{"formula": "ZrSi2-type hafnium digermanide", "case": "neutral missing Ge atom (VGe) (8-fold site), 30 atoms per supercell", "xc": "PBEsol", "electronic DOS in a window of about ±0.4 eV centered on the Fermi energy [states/eV per atom]": 0.276}
{"formula": "intermetallic WMoCuAl₅", "sg": "P4/mmm", "case": "neutral Mo-on-Cu antisite defect (MoCu), 32 atoms per supercell", "xc": "PBE", "electronic DOS in a window of about ±0.4 eV centered on the Fermi energy [states/eV per atom]": 0.356}
{"formula": "SrAl3Ga", "sg": "I-4m2", "xc": "PBE", "electronic DOS in a window of about ±0.4 eV centered on the Fermi energy [states/eV per atom]": 0.261, "energy relative to the composition-weighted average of SrAl₄ and SrGa₄ in their I4/mmm forms [meV per atom]": 11.48}
{"formula": "MoSeTe", "sg": "P2₁/m", "xc": "r2SCAN+D3(BJ)", "electronic DOS in a window of about ±0.4 eV centered on the Fermi energy [states/eV per atom]": 0.307}
{"formula": "intermetallic CoPt₂Ni", "sg": "Cmmm", "case": "Co-site Fe (FeCo), x_Fe = 12.5%", "xc": "PBEsol", "electronic DOS in a window of about ±0.4 eV centered on the Fermi energy [states/eV per atom]": 1.252, "spin polarization around the Fermi energy [%]": -45.91, "total spin magnetic moment of the cell [μ_B]": 27.71, "largest on-site spin moment [μ_B]": 2.993}
{"formula": "NbWSe₄ (niobium tungsten selenide)", "sg": "P-6m2", "xc": "r2SCAN", "electronic DOS in a window of about ±0.4 eV centered on the Fermi energy [states/eV per atom]": 0.379}
{"formula": "TaVO₄ (tantalum vanadium oxide)", "sg": "Cmmm", "case": "O-site Cl (Cl_O) (next to 1 Ta and 2 V), x_Cl = 25%", "xc": "r2SCAN", "electronic DOS in a window of about ±0.4 eV centered on the Fermi energy [states/eV per atom]": 0.315, "spin polarization around the Fermi energy [%]": 83.64, "total spin magnetic moment of the cell [μ_B]": 3, "largest on-site spin moment [μ_B]": 1.944}
{"formula": "WSi3C4", "sg": "P3m1", "xc": "SCAN", "electronic DOS in a window of about ±0.4 eV centered on the Fermi energy [states/eV per atom]": 0.179}
{"formula": "Hf₂CN", "sg": "P4/mmm", "xc": "PBE", "electronic DOS in a window of about ±0.4 eV centered on the Fermi energy [states/eV per atom]": 0.213}
{"formula": "intermetallic Sr₂Pd₂In", "sg": "C2/c", "xc": "PBEsol", "electronic DOS in a window of about ±0.4 eV centered on the Fermi energy [states/eV per atom]": 0.470}
{"formula": "intermetallic RuCuAl₄", "sg": "R-3m", "case": "neutral Al-on-Ru antisite defect (AlRu), 24 atoms per supercell", "xc": "rev-vdW-DF2", "electronic DOS in a window of about ±0.4 eV centered on the Fermi energy [states/eV per atom]": 0.400}
{"formula": "Pd4Au3Ag2In3", "sg": "Imm2", "case": "Hg substituting for In (next to 3 Ag, 4 Au and 5 Pd), 11.1% Hg", "xc": "PBE", "electronic DOS in a window of about ±0.4 eV centered on the Fermi energy [states/eV per atom]": 0.343}
{"formula": "ThRu₂Ge₂ (thorium ruthenium germanide)", "sg": "I4/mmm", "case": "Ge-site Sn (SnGe), 1 out of 10", "xc": "r2SCAN", "electronic DOS in a window of about ±0.4 eV centered on the Fermi energy [states/eV per atom]": 0.448}
{"formula": "LaRuSi (lanthanum ruthenium silicide)", "sg": "P4/nmm", "xc": "PBE", "electronic DOS in a window of about ±0.4 eV centered on the Fermi energy [states/eV per atom]": 0.657}
{"formula": "Cu3Se2", "sg": "Cm", "case": "neutral Cu-on-Se antisite, 30-atom cell", "xc": "PBEsol", "remark": "doubtful", "electronic DOS in a window of about ±0.4 eV centered on the Fermi energy [states/eV per atom]": 0.475}
{"formula": "Hf₂Zr₂N₃ (hafnium zirconium nitride)", "sg": "R3m", "case": "neutral missing N atom (VN) (next to 6 Zr), 28 atoms per supercell", "xc": "PBE", "electronic DOS in a window of about ±0.4 eV centered on the Fermi energy [states/eV per atom]": 0.484}
{"formula": "intermetallic Mo₃Ag", "sg": "P2/m", "case": "neutral Mo-on-Ag antisite defect (MoAg), 24 atoms per supercell", "xc": "LDA", "electronic DOS in a window of about ±0.4 eV centered on the Fermi energy [states/eV per atom]": 0.728}
{"formula": "HfNiSi₂ (hafnium nickel silicide)", "sg": "Pmn2₁", "case": "Ni-site Pd (PdNi), x_Pd = 12.5%", "xc": "r2SCAN", "electronic DOS in a window of about ±0.4 eV centered on the Fermi energy [states/eV per atom]": 0.286}
{"formula": "AlVC₂ (aluminum vanadium carbide)", "sg": "P3m1", "case": "vanadium-site W (W_V) (5-fold site), biaxially strained by +2% in the ordered crystal's own (0001) plane, 1 out of 8", "xc": "PBEsol", "electronic DOS in a window of about ±0.4 eV centered on the Fermi energy [states/eV per atom]": 0.356}
{"formula": "Fe₂AsCl", "sg": "P4mm", "case": "Cl-site S (SCl), x_S = 25%", "xc": "SCAN", "electronic DOS in a window of about ±0.4 eV centered on the Fermi energy [states/eV per atom]": 0.520, "spin polarization around the Fermi energy [%]": -1.09, "total spin magnetic moment of the cell [μ_B]": 18.47, "largest on-site spin moment [μ_B]": 2.631}
{"formula": "tetragonal tungsten monoboride", "case": "(110) face, 4.4-Å-thick slab", "xc": "rev-vdW-DF2", "electronic DOS in a window of about ±0.4 eV centered on the Fermi energy [states/eV per atom]": 0.440}
{"formula": "TaW2MoS8", "sg": "Pmm2", "case": "Bi substituting for W (site 1 of 2), 1 in 4", "xc": "rVV10", "electronic DOS in a window of about ±0.4 eV centered on the Fermi energy [states/eV per atom]": 0.194}
{"formula": "YCo₃B₂ (yttrium cobalt boride)", "sg": "P6/mmm", "xc": "WC", "electronic DOS in a window of about ±0.4 eV centered on the Fermi energy [states/eV per atom]": 0.606}
{"formula": "intermetallic W₃Au₅", "sg": "Im-3m", "xc": "LDA", "electronic DOS in a window of about ±0.4 eV centered on the Fermi energy [states/eV per atom]": 1.017, "frequency of the highest optical mode at Γ in the computed cell [cm-1]": 181.6}
{"formula": "intermetallic Ru₃CoAl₆", "sg": "P3m1", "case": "neutral missing Al atom (VAl) (site 2 of 6), 30 atoms per supercell", "xc": "PBEsol", "electronic DOS in a window of about ±0.4 eV centered on the Fermi energy [states/eV per atom]": 0.653}
{"formula": "Ti₂BSn", "sg": "P6₃/mmc", "case": "neutral Ti self-interstitial (Tiᵢ), 32 atoms per supercell", "xc": "PBE", "electronic DOS in a window of about ±0.4 eV centered on the Fermi energy [states/eV per atom]": 0.456}
{"formula": "Nb₂S₃Se", "sg": "P3m1", "case": "neutral missing S atom (VS) (site 4 of 6), 36 atoms per supercell", "xc": "r2SCAN+D3(BJ)", "remark": "doubtful", "electronic DOS in a window of about ±0.4 eV centered on the Fermi energy [states/eV per atom]": 0.599}
{"formula": "Sn₃Si₂ (tin silicide)", "sg": "R-3m", "case": "neutral missing Sn atom (VSn) (site 3 of 3), 30 atoms per supercell", "xc": "LAK", "electronic DOS in a window of about ±0.4 eV centered on the Fermi energy [states/eV per atom]": 0.193}
{"formula": "α-stannous oxide", "sg": "P4/nmm", "case": "neutral missing O atom (VO), 32 atoms per supercell", "xc": "PBE+D3(BJ)", "electronic DOS in a window of about ±0.4 eV centered on the Fermi energy [states/eV per atom]": 0.057}
{"formula": "Cs₂HgGeCl₆", "sg": "Amm2", "case": "neutral missing Cl atom (VCl) (next to 1 Ge and 1 Hg), 30 atoms per supercell", "xc": "r2SCAN", "electronic DOS in a window of about ±0.4 eV centered on the Fermi energy [states/eV per atom]": 0.052}
{"formula": "PdNiZn2", "sg": "Pmmm", "case": "Fe substituting for Pd, 1 in 8", "xc": "r2SCAN", "electronic DOS in a window of about ±0.4 eV centered on the Fermi energy [states/eV per atom]": 0.360, "spin polarization around the Fermi energy [%]": -14.22, "total spin magnetic moment of the cell [μ_B]": 2.129, "largest on-site spin moment [μ_B]": 2.727}
{"formula": "Hf₃Nb₅N₈ (hafnium niobium nitride)", "sg": "Pmm2", "case": "N-site C (CN) (site 2 of 4), 1 out of 16", "xc": "PBEsol", "electronic DOS in a window of about ±0.4 eV centered on the Fermi energy [states/eV per atom]": 0.325}